First-principles data

rev-vdW-DF2//r2SCAN+rVV10 gives the reaction O-Zr(C5H5)(NMe2)2* + H → O-Zr(C5H5)(NMe2)* + HNMe2 (ligand's removal by a hydrogen atom; following O-H* + ZrCp(NMe2)3 → O-Zr(C5H5)(NMe2)2* + HNMe2; the grafted Zr is bonded to one O of the surface) on α-cristobalite SiO2(101) with 4.9 single silanols per nm² (1.63 nm² cell) (remark: not checked against measurements; the surface has already gained unpaired spins) an adsorption energy before reaction (negative if bound) of -0.65 eV.
rev-vdW-DF2//r2SCAN+rVV10 gives the etch step Cl2(g) → Cl (on a further Si) + Cl (on a further Si), with the surface's Si-Si and Si-Si and Si-H parted (the first reaction of Cl2 near the Si-Si back bond of (*Si)2SiCl2; once the site has reacted with 1 HCl) on Si(111) terminated with one H per outermost Si atom (simulation cell with a 1.15 nm² cross-section parallel to the surface) (remark: not checked against measurements) an adsorption energy before reaction (negative if bound) of -0.26 eV and a reaction energy (from the separated reactants to the product) of -0.96 eV.
ωB97M-V//r2SCAN+rVV10 predicts that the reaction N-SiH2Cl* + NH3 → N-SiH2(NH2)* + HCl (co-reactant's ligand exchange; following N-H* + SiH2Cl2 → N-SiH2Cl* + HCl; the grafted Si is bonded to one NH of the surface) on β-Si3N4(0001) with 6.0 NH2 and 6.0 NH per nm² (1.50 nm² cell) (remark: not checked against measurements) has an adsorption energy before reaction (negative if bound) of -0.30 eV, a reaction energy (from the separated reactants to the separated products) of 0.58 eV, a reaction energy (from the separated reactants to the adsorbed products, before desorption) of 0.07 eV and a desorption energy of the gaseous product of 0.51 eV.
r2SCAN+rVV10 gives the etch step *HfCl + *O + HCl(g) → *HfCl-Cl + *O-H (HCl splitting its H-Cl bond; once the site has reacted with 1 HCl) on bare amorphous HfO2 (1.19 nm² cell) (remark: not checked against measurements; one patch of a glass that a learned potential made) an adsorption energy before reaction (negative if bound) of -0.62 eV.
RPBE//r2SCAN+rVV10 gives the reaction Hf(NMe2)4 → Hf(NMe2)3* + NMe2* (dissociative adsorption) on clean Ir(111) (cell cross-section 1.02 nm² parallel to the surface) (remark: not checked against measurements) an adsorption energy before reaction (negative if bound) of -0.07 eV, a reaction energy (from the separated reactants to the product) of 0.67 eV and a reaction energy (from the separated reactants to the product, at the best site found) of 0.54 eV.
HSE06-D3(BJ)//r2SCAN+rVV10 gives the reaction O-Zr(NMe2)3* + O3 → O-Zr(NMe2)2(NMeCH2-OOOH)* (oxidant's insertion; following O-H* + Zr(NMe2)4 → O-Zr(NMe2)3* + HNMe2; the grafted Zr is bonded to two O of the surface) on hydroxylated monoclinic ZrO2(-111) with 4.5 bridging OH/nm² (cell cross-section 1.33 nm² parallel to the surface) (remark: not checked against measurements; an electron probably moves on adsorption; the surface has already gained unpaired spins) an adsorption energy before reaction (negative if bound) of -1.40 eV.
rev-vdW-DF2//r2SCAN+rVV10 gives the etch step Cl2(g) → Cl (held as an anion, near the surface but with no covalent bond to it) + Cl (on the site's own Si and its neighbour Ge), with the surface's Si-Ge parted (the first reaction of Cl2 near the Si-Ge back bond of (*Ge)(*GeCl)(*Si)SiCl) on Si0.5Ge0.5(100)-(2×1), with one Cl on each dimer atom (1.22 nm² cell) (remark: not checked against measurements; one random arrangement of the alloy) an adsorption energy before reaction (negative if bound) of -0.19 eV and a reaction energy (from the separated reactants to the product) of -0.27 eV.
r2SCAN+rVV10 predicts that the reaction H2S(g) → SH* + H* (dissociative adsorption; SH goes to the Ga atom and H to the As atom) at a threefold atom at the trench's edge and the dimer atom that it bears (bare Ga and bare As) on bare GaAs(001)-β2(2×4) (cell cross-section 2.55 nm² parallel to the surface) (remark: not checked against measurements) has an adsorption energy before reaction (negative if bound) of -0.78 eV and a reaction energy (from the separated reactants to the product) of -1.08 eV.
r2SCAN+rVV10 predicts that the ligand transfer F* + Al(C2H5)3 → C2H5* + AlF(C2H5)2, which hands C2H5 to a top Ga atom (originally bonded to 3 F and 2 O) on β-Ga2O3(010) slab with a fluorinated surface holding 11.6 F per nm² (simulation cell with a 1.37 nm² cross-section parallel to the surface) (remark: not checked against measurements; a ligand has nearly transferred in the adsorbed state; the surface is metastable, as it has a lower form) has an adsorption energy before reaction (negative if bound) of -2.78 eV.
RPBE//r2SCAN+rVV10 gives the ligand transfer Cl* + Hhfac → hfac* + HCl, which hands hfac to a top Mg atom (originally bonded to 5 Cl) on MgCl2(10-14) surface (simulation cell with a 1.56 nm² cross-section parallel to the surface) (remark: not checked against measurements) an adsorption energy before reaction (negative if bound) of 0.18 eV, a reaction energy (from the separated reactants to the separated products) of 0.57 eV, a reaction energy (from the separated reactants to the adsorbed products, before desorption) of 0.67 eV and a desorption energy of the gaseous product of -0.10 eV.
RPBE//r2SCAN+rVV10 gives the reaction O-H* + RuCp2 → O-Ru(C5H5)* + CpH (first ligand exchange) on hydroxylated alpha-Al2O3 (0001) surface with 15.3 bridging OH groups per square nanometre (cell cross-section 1.37 nm² parallel to the surface) (remark: not checked against measurements) an adsorption energy before reaction (negative if bound) of 0.26 eV, a reaction energy (from the separated reactants to the separated products) of 2.15 eV, a reaction energy (from the separated reactants to the separated products, at the best site found) of 1.90 eV and a reaction energy (from the separated reactants to the adsorbed products, before desorption) of 3.93 eV.
RPBE//r2SCAN+rVV10 predicts that the reaction N-H* + SiH(NMe2)3 → N-SiH(NMe2)2* + HNMe2 (first ligand exchange) on AlN(10-10) surface terminated by one NH2 per top-layer Al and one H per top-layer N (cell cross-section 0.93 nm² parallel to the surface) (remark: not checked against measurements) has an adsorption energy before reaction (negative if bound) of 0.53 eV and a reaction energy (from the separated reactants to the separated products, at the best site found) of 0.28 eV.
rev-vdW-DF2//r2SCAN+rVV10 gives the etch step Br2(g) → Br (on 1 Mg) + Br (on 1 O) (Br2 breaking its Br-Br bond) on (100) face of MgO with no preadsorbed species (computational cell spanning 1.41 nm² in the surface plane) (remark: not checked against measurements) an adsorption energy before reaction (negative if bound) of -0.84 eV.
r2SCAN+rVV10 gives the etch step *In + *OH + HI(g) → *In-I + H2O(g) (HI turning OH into H2O, with its I going to In) on OH-terminated a-InGaZnO4, 6.9 OH/nm² (simulation cell with a 1.16 nm² cross-section parallel to the surface) (remark: not checked against measurements; one patch of a glass that a learned potential made; the surface is metastable, as it has a lower form) an adsorption energy before reaction (negative if bound) of -0.48 eV, a reaction energy (from the separated reactants to the separated products) of -1.20 eV, a reaction energy (from the separated reactants to the separated products, at the best site found) of -1.37 eV and a reaction energy (from the separated reactants to the adsorbed products, before desorption) of -1.75 eV.
HSE06-D3(BJ)//r2SCAN+rVV10 gives the reaction NH3(g) + CH3* → NH2* + CH4(g) (exchange with a surface group; the molecule's H atom bonds to the surface group's C atom, and the rest of the molecule stays on the surface) at a surface In atom next to Ga on H-terminated GaN(0001) apart from the reaction site (0.75 ML H coverage, H on an adjacent Ga, 1.05 nm² surface cell) (remark: not checked against measurements) an adsorption energy before reaction (negative if bound) of -1.91 eV, a reaction energy (from the separated reactants to the separated products) of -0.82 eV, a reaction energy (from the separated reactants to the adsorbed products, before desorption) of -1.17 eV and a desorption energy of the gaseous product of 0.35 eV.
r2SCAN+rVV10 predicts that the etch step CH3Cl(g) → CH3 (on 1 Ti) + Cl (on 1 Ti) (CH3Cl breaking its C-Cl bond) on bare C54-TiSi2(001) (1.57 nm² cell) (remark: not checked against measurements; the surface is metastable, as it has a lower form) has an adsorption energy before reaction (negative if bound) of -0.80 eV and a reaction energy (from the separated reactants to the product) of -2.61 eV.
HSE06-D3(BJ)//r2SCAN+rVV10 gives the reaction GeH4(g) → GeH3* + H* (dissociative adsorption) at the two atoms of one dimer (bare Si and bare Si) on clean Si(001)-2×1 with a single P atom at the nearest non-bonded equivalent surface site (cell cross-section 2.36 nm² parallel to the surface) (remark: not checked against measurements) an adsorption energy before reaction (negative if bound) of -0.49 eV and a reaction energy (from the separated reactants to the product) of -2.53 eV.
r2SCAN+rVV10 gives the reaction SiH2(g) + H* → SiH3* (insertion in a surface bond) at a surface Si atom on hydrogen-covered 4H-SiC(11-20) (cell cross-section 1.07 nm² parallel to the surface) (remark: not checked against measurements; a structure isn't fully relaxed) an adsorption energy before reaction (negative if bound) of -1.06 eV and a reaction energy (from the separated reactants to the product) of -2.64 eV.
r2SCAN+rVV10 predicts that the reaction NH3(g) → NH2* + H* (dissociative adsorption; NH2 goes to the Ga atom and H to the N atom) at two top atoms that surface each other across a trough (bare Ga and bare N) on clean GaN (10-10) facet (cell cross-section 1.32 nm² parallel to the surface) (remark: not checked against measurements) has an adsorption energy before reaction (negative if bound) of -1.67 eV and a reaction energy (from the separated reactants to the product) of -1.69 eV.
rev-vdW-DF2//r2SCAN+rVV10 predicts that the reaction SiH2Cl2(g) → SiHCl2* + H* (dissociative adsorption) at the two atoms of one dimer (bare Ge and bare Ge) on otherwise Cl-covered Ge(001)-2×1 (2.56 nm² cell) (remark: not checked against measurements) has an adsorption energy before reaction (negative if bound) of -0.67 eV and a reaction energy (from the separated reactants to the product) of -1.22 eV.
r2SCAN+rVV10 gives the ligand transfer O* + Hacac → O-H* + acac*, which hands acac to a top Zn atom (originally bonded to 3 O) on bare wurtzite ZnO(10-10) (1.34 nm² cell) (remark: not checked against measurements) an adsorption energy before reaction (negative if bound) of -1.56 eV, a reaction energy (from the separated reactants to the product) of -2.01 eV and a reaction energy (from the separated reactants to the product, in the surface's lowest form found) of -2.41 eV.
r2SCAN+rVV10 gives the etch step Br2(g) → Br (on 1 O) + Br (on 1 Ti) (Br2 breaking its Br-Br bond) on pristine (101) facet of anatase TiO2 (computational cell spanning 1.16 nm² in the surface plane) (remark: not checked against measurements) an adsorption energy before reaction (negative if bound) of -0.52 eV and a reaction energy (from the separated reactants to the product) of 0.22 eV.
rev-vdW-DF2//r2SCAN+rVV10 predicts that the reaction B2H6(g) → BH3* + BH3(g) (dissociative adsorption) at the two atoms of one dimer (bare Si and bare Si) on H-passivated Si(001)-2×1, except at the reaction site, with a single Ga atom in the closest non-bonded top-layer site of the same type (no Ga–H bond, A = 2.36 nm²) (remark: not checked against measurements) has an adsorption energy before reaction (negative if bound) of -0.41 eV and a reaction energy (from the separated reactants to the separated products) of -0.04 eV.